{"formula": "Zn4Ag", "sg": "Immm", "case": "(001)-oriented surface, d_slab = 13.6 Å", "xc": "WC", "theoretical bandgap [eV]": 0.00}
{"formula": "MgLa2O4", "sg": "Cmce", "case": "(110) surface, 5.0 Å film", "xc": "HSE", "E_surf [J m-2]": 1.07}